Simulation summary

| Formula | Symmetry | System | Functional | Result |
|---|---|---|---|---|
| Ag1 B2 Cu1 Se4 | No. 82 | ε<sub>biax</sub> = +1.5% in the (001) plane | WC | calculated energy band gap 1.55 eV |
| Al3 Ni2 Pt1 | No. 156 | - | DFT-PBEsol | average DOS within approximately ±0.2 eV of the Fermi level 0.500 states/eV per atom; isotropic shear modulus μ (Hill approximation) 64.86 GPa; VRH Young's modulus 170.8 GPa; C11 229.7 GPa; C12 124.1 GPa; C13 91.54 GPa |
| Na6 O7 Si2 | No. 12 | - | AM05 | calculated direct band gap 2.907 eV |
| Cr1 Mn6 Ti5 | No. 71 | -3% strain applied along the [010] axis | DFT-r2SCAN | longest Ti bond length in the first coordination shell 2.956 Å; mean transverse normal strain 0.739 % |
| Al1 C2 Hf7 N2 | No. 25 | ε<sub>biax</sub> = +3% in the (001) plane | r2SCAN-L | average DOS within approximately ±0.4 eV of the Fermi level 0.495 states/eV per atom |
| CsAg3F6 | Cmmm | - | SevenNet-l3i5 (machine-learned potential) | softest optical mode frequency at q = 0 (negative if unstable) -83.25 cm⁻¹ |
| SrH2S2 | P-3m1 | - | HSE06+BSE | E<sub>b</sub>^exc of the direct-exciton ground state 1.093 eV; lowest bright exciton energy 4.411 eV; refractive index at 589 nm including excitonic effects 1.992 |
| Fe3 Ta2 Zr1 | No. 123 | ferromagnetic configuration | DFT-PBEsol | total magnetic moment per atom 0.32 Bohr magnetons per atom |
| In2Ga3Sb5 | Cm | - | PET-OMat-S (machine-learned potential) | isotropic shear modulus μ (Hill approximation) 22.47 GPa; VRH Young's modulus 56.80 GPa; ν<sub>VRH</sub> 0.264; Vickers hardness (empirical model) 3.393 GPa; polycrystalline longitudinal sound velocity 3.619 km/s; polycrystalline shear wave velocity 2.050 km/s |
| HfGeSeTe3 | Cmc21 | at 6 GPa | HSE06+D3(BJ) | calculated energy band gap 0.40 eV |
| Ge1 Si1 Ti2 | No. 12 | ε<sub>biax</sub> = -0.5% in the (100) plane | DFT-r2SCAN | unit-cell parameter a 8.469 Å; b-axis lattice constant 3.630 Å; cell length c 8.874 Å; theoretical density 5.366 g cm⁻³; mean NN distance 2.618 Å; minimum distance from Ge to its nearest neighbors 2.625 Å |
| Ga1 Mg2 Zr1 | No. 139 | in the ZrIn<sub>2</sub>Ga lattice | DFT-r2SCAN | calculated energy band gap 0.00 eV |